Calculated properties

According to RPBE, a Nb adatom on Co(0001) has a d_min(adatom–Co) at the saddle point of the lowest-energy hopping path of 2.23 angstrom, a zTS − z_top(clean) for the lowest-barrier hop of 1.75 angstrom, a Bader charge at the transition state for the most favourable hop of 0.68 e and an unsigned Hirshfeld spin moment of the adatom in the transition state for the easiest hop of 1.08 Bohr magnetons.